Simulation summary

[MACE-MPA-0+D3(BJ) (machine-learned potential)] AgBa2ReO6 in Fm-3m: incompressibility = 100 GPa
[PBEsol+D3] ZnIn2SnO6 in R3: incompressibility = 161 GPa
[PET-MAD-S 1.6 (machine-learned potential)] ZrNbGa4 in F-43m: incompressibility = 129 GPa
[PET-MAD-S 1.6 (machine-learned potential)] ScTlS2 in R-3m: incompressibility = 45 GPa
[PBEsol+D3(BJ)] BaCa2Bi2 in P-3m1: incompressibility = 32 GPa
[DFT-PBEsol] MoPtNi2 in I-4m2: incompressibility = 276 GPa
[SevenNet-0 (machine-learned potential)] TaGa2Al3 in P-4m2: incompressibility = 89 GPa
[DFT-PBEsol] Hg3STe2 in Cmc21: incompressibility = 47 GPa